When Ta substituting for Hf paired with a Hf vacancy (Ta_Hf–V_Hf) in ordered Hf0.5Zr0.5O2 in Pc (chemically ordered alloy) is calculated with HSE (remark: the host may rearrange around Ta_Hf–v_Hf(0); v_Hf(0) can rearrange into a lower defect; the host may rearrange around v_Hf(0); v_Hf can rearrange into a lower defect), the complex binding energy for neutral defects (energy cost of separating the pair) is 3.49 eV.